Calculated properties

formula & symmetry & case & theory & remark & ΔE$_{sub}$ [eV] \\
\hline
orthorhombic Co$_{2}$NiCuAl$_{4}$ & Amm2 & substitutional In on the Al site (site 1 of 2), site fraction 1/16 & PET-OMat-S (machine-learned potential) & - & 1.63 \\
MgCd3Zn2O6 & R3 & La substituting for Mg, 1 in 4 & DFT (PBEsol) & - & -2.05 \\
rhombohedral Ni$_{3}$InSnSe$_{2}$ & R-3m & substitutional Te on the Se site, site fraction 1/8 & DFT (r2SCAN) & - & 0.87 \\
OsOCl2 & Immm & N substituting for O, 1 in 9 & rVV10 & doubtful & 1.88 \\
hexagonal TaNb$_{2}$MoS$_{8}$ & P-6m2 & substitutional Sc on the Ta site, site fraction 1/4 & MS-PBEl & doubtful: it includes the strain energy of another functional's geometry & -0.42 \\
tetragonal Zr$_{4}$NiGe & I422 & substitutional Sb on the Ge site, site fraction 1/4 & hybrid DFT (HSE06) & doubtful: it includes the strain energy of another functional's geometry & 0.22 \\
tetragonal CsMg$_{4}$P$_{2}$As & P4/mmm & substitutional Si on the As site, site fraction 1/4 & DFT (r2SCAN) & - & 2.62 \\
rhombohedral tantalum(IV) sulfide & R-3m & substitutional Sn on the Ta site, site fraction 1/8 & optB88-vdW & doubtful: it includes the strain energy of another functional's geometry & 3.13 \\
MAX-phase V$_{2}$GaC & - & substitutional Au on the vanadium site, site fraction 1/16 & BEEF-vdW & doubtful: it includes the strain energy of another functional's geometry & 3.69 \\
hexagonal YTaN$_{2}$ & P6$_{3}$/mmc & substitutional Gd on the Y site, site fraction 1/8 & DFT (PBEsol) & - & 0.25 \\
cubic Laves phase TiCo$_{2}$ & - & substitutional Mg on the Ti site, site fraction 1/8 & DFT (LDA) & doubtful: it includes the strain energy of another functional's geometry & 1.04 \\
cubic Fe$_{2}$Al$_{3}$Si & Fd-3m & substitutional Ga on the Si site, site fraction 1/4 & PET-OMat-S (machine-learned potential) & - & 0.96 \\
Sr2NiWO6 & I4/m & Cu substituting for Ni, 1 in 4 & DFT (r2SCAN) & doubtful & 1.49 \\
A15 Nb3Pt & Pm-3n & Si substituting for Pt, 1 in 8 & PET-OMat-S (machine-learned potential) & - & 0.44 \\
triclinic In$_{2}$Al$_{4}$As$_{3}$Sb$_{3}$ & P1 & substitutional P on the As site (next to 3 Al and 1 In), site fraction 1/6 & DFT (PBEsol) & - & -0.03 \\
orthorhombic B$_{3}$Si & Imma & substitutional Cl on the B site (site 2 of 4), site fraction 1/48 & PBEsol+D3 & doubtful: it includes the strain energy of another functional's geometry & 5.24 \\